DFT results

Q: What does r²SCAN give for HfSnO4 (space group P-4m2) (pressurized to 12 GPa)?
A: The unit-cell edge length a is 3.511 Å, the c is 5.169 Å, the ρ_calc is 9.412 g/cc, the mean nearest-neighbour distance is 2.019 Å, the smallest first-neighbour distance of tin is 2.023 Å and the largest Sn–ligand distance in the first coordination shell is 2.023 Å.

Task: estimate the GGA-PBEsol result for Zn4Sn4PNAs6 (space group P1).
Answer: unit-cell edge length a 6.918 Å, b-axis lattice constant 6.955 Å, c 8.058 Å, ρ_calc 5.577 g/cc and mean nearest-neighbour distance 2.316 Å

Task: estimate the r²SCAN result for CSi7 (space group P-4m2).
Answer: unit-cell edge length a 3.649 Å, c 10.43 Å, ρ_calc 2.495 g/cc, mean nearest-neighbour distance 2.217 Å, smallest first-neighbour distance of carbon 2.076 Å and largest C–ligand distance in the first coordination shell 2.076 Å

Q: What does HSE give for Ba3MgTa2O9 (space group P-3m1)?
A: The unit-cell edge length a is 5.773 Å, the c is 7.094 Å, the ρ_calc is 7.642 g/cc, the mean nearest-neighbour distance is 2.160 Å, the smallest first-neighbour distance of barium is 2.874 Å and the largest Ba–ligand distance in the first coordination shell is 2.911 Å.
Experimentally, it has a = 5.774, c = 7.095 Å (perovskite, ceramic) and a density of 7.637 g/cm³ (hexagonal perovskite, ceramic, X-ray density).

Q: What does r²SCAN give for TaAu2Cu (space group P4/mmm)?
A: The unit-cell edge length a is 2.937 Å, the c is 7.379 Å, the ρ_calc is 16.65 g/cc and the mean nearest-neighbour distance is 2.734 Å.

Q: What does GGA-PBEsol give for SrCuMnGe2 (space group I-4m2) (uniaxially strained by +1% along [001])?
A: The unit-cell edge length a is 4.196 Å, the c is 10.54 Å, the ρ_calc is 6.287 g/cc, the mean nearest-neighbour distance is 2.622 Å, the smallest first-neighbour distance of manganese is 2.464 Å and the largest Mn–ligand distance in the first coordination shell is 2.464 Å.

Q: What does GGA-PBEsol give for RbLi3Ga4H4 (space group Pm)?
A: The unit-cell edge length a is 6.978 Å, the b-axis lattice constant is 4.324 Å, the c is 7.309 Å, the ρ_calc is 2.976 g/cc, the mean nearest-neighbour distance is 1.891 Å and the ∠(a, c) of the conventional cell is 100.1 degrees.

Task: estimate the GGA-PBEsol result for Mn3Pt5 (space group P2/m) (+0.5% biaxial strain in the (001) plane).
Answer: unit-cell edge length a 5.450 Å, b-axis lattice constant 3.877 Å, c 5.417 Å, ρ_calc 16.54 g/cc, mean nearest-neighbour distance 2.675 Å and smallest first-neighbour distance of manganese 2.649 Å

Task: estimate the r²SCAN result for Ir3Cd7 (space group Im-3m) ((111) plane strained biaxially by -0.5%).
Answer: unit-cell edge length a 9.431 Å, ρ_calc 10.80 g/cc, mean nearest-neighbour distance 2.753 Å, smallest first-neighbour distance of iridium 2.722 Å, largest Ir–ligand distance in the first coordination shell 2.811 Å and strain component in the direction normal to (111) 0.656 %

Task: estimate the r²SCAN result for CdHg4Se2Te3 (space group C2/m) (pressurized to 1.5 GPa).
Answer: unit-cell edge length a 13.86 Å, b-axis lattice constant 4.138 Å, c 10.27 Å, ρ_calc 9.299 g/cc, mean nearest-neighbour distance 2.883 Å and smallest first-neighbour distance of cadmium 2.902 Å

Task: estimate the HSE result for Sn3Pb3STe5 (space group Cm) (-2.4% biaxial strain in the (001) plane).
Answer: unit-cell edge length a 23.11 Å, b-axis lattice constant 4.383 Å, c 8.014 Å, ρ_calc 7.177 g/cc, mean nearest-neighbour distance 2.986 Å and smallest first-neighbour distance of tin 2.623 Å

Q: What does r²SCAN give for Ba2NiAg3Si2 (space group P3m1) (pressurized to 4 GPa)?
A: The unit-cell edge length a is 4.328 Å, the c is 11.06 Å, the ρ_calc is 6.601 g/cc, the mean nearest-neighbour distance is 2.688 Å, the smallest first-neighbour distance of silver is 2.561 Å and the largest Ag–ligand distance in the first coordination shell is 2.759 Å.

Q: What does r²SCAN give for Au2AgIn2Sn (space group R3m) ((0001) plane strained biaxially by -3.6%)?
A: The unit-cell edge length a is 4.438 Å, the c is 23.77 Å, the ρ_calc is 10.45 g/cc, the mean nearest-neighbour distance is 2.768 Å, the smallest first-neighbour distance of tin is 2.820 Å and the largest Sn–ligand distance in the first coordination shell is 3.418 Å.

Task: estimate the r²SCAN result for C40 CrSi2 (space group P6222).
Answer: unit-cell edge length a 4.366 Å, c 6.316 Å, ρ_calc 5.167 g/cc, mean nearest-neighbour distance 2.453 Å, smallest first-neighbour distance of chromium 2.455 Å and largest Cr–ligand distance in the first coordination shell 2.525 Å
In the lab, it shows a = 4.431, c = 6.371 Å (hexagonal) and a density of 4.95 g/cm³ (300 K, bulk sample).

Task: estimate the r²SCAN result for VNbCN (space group C2/m) (at 3 GPa).
Answer: unit-cell edge length a 10.13 Å, b-axis lattice constant 3.040 Å, c 5.266 Å, ρ_calc 7.073 g/cc, mean nearest-neighbour distance 2.066 Å and smallest first-neighbour distance of niobium 2.092 Å

Q: What does r²SCAN give for Ga4SbAs3 (space group Cm) (uniaxially strained by +1.5% along [001])?
A: The unit-cell edge length a is 15.22 Å, the b-axis lattice constant is 4.065 Å, the c is 7.165 Å, the ρ_calc is 5.311 g/cc, the mean nearest-neighbour distance is 2.486 Å and the smallest first-neighbour distance of gallium is 2.458 Å.